Formula  Space group  System  Theory  Remark  Result
CdBe3F8  C2/m, monoclinic  -  GGA-PBEsol  -  calculated band gap 5.19 eV
Sr2Ti2As2OF2  I4/mmm  -  BLYP  -  volume 18.9 Å³ per atom
Ni5Mg4Ga  P4/m, tetragonal  -  GGA-PBE  -  volume 13.8 Å³ per atom
VFeNiSi  I-4m2  at 16 GPa  GGA-PBE  -  lattice constant a 3.996 Å; lattice constant c 5.392 Å; density 7.468 g/cm³; mean distance to the nearest neighbour 2.410 Å
cuprous iodide  -  2D form, uniaxial ΔL/L0 = +1.5% along the in-plane direction orthogonal to a shortest lattice vector  HSEsol  -  calculated smallest direct gap 3.376 eV
In4Se3S  R3m, rhombohedral  4 GPa  HSE  -  calculated smallest direct gap 1.066 eV
Na2AgBi3S6  C2/m, monoclinic  ε_biax = +1% in the (001) plane  GGA-PBE  -  energy relative to the unstrained cell 1.189 meV/atom; mean in-plane stress, positive in tension 0.760 GPa
ZnIn4SnN6  Cm, monoclinic  -  SevenNet-0 (machine-learned potential)  -  lowest optical phonon at the zone centre (negative if imaginary) 83.51 cm⁻¹
Pb3S2Se  I4/mmm  -  DFT-LDA  -  bulk modulus 63 GPa
VCoSi  F-43m, cubic  -  GGA-PBEsol  -  hole mass (harmonic mean over directions) 0.670 m_e; shear modulus (Hill average) 112.4 GPa; Young's modulus (Hill average) 286.0 GPa; elastic constant C11 348.6 GPa; elastic constant C12 140.2 GPa
zinc silicon nitride  R3m, rhombohedral  -  GGA-PBE  -  volume 10.8 Å³ per atom
niobium disulphide  -  2D form, ε_biax = +2% in plane  GGA-PBE  doubtful: it includes the strain energy of another functional's geometry  energy relative to the unstrained cell -5.759 meV/atom
WCrSi4  Cmmm, orthorhombic  +1.6% (001) biaxial strain, out-of-plane dimension fixed  DFT-LDA  doubtful  energy relative to the unstrained cell 11.26 meV/atom
antifluorite Na2Se  Fm-3m  -  HSE06@PBE  -  calculated smallest direct gap 2.854 eV
HfZrC2  R-3m  -  rev-vdW-DF2  -  volume 12.6 Å³ per atom
MnCoGeSi  P21  +1% biaxial strain in the (001) plane  MACE-MPA-0 (machine-learned potential)  -  volume 12.1 Å³ per atom